crystal & space group & theory & E$_{g}$ (r2SCAN+SOC) [eV] \\
\hline
monoclinic RbAgCaCl$_{4}$ & P2$_{1}$/m & r2SCAN with spin–orbit coupling & 3.95 \\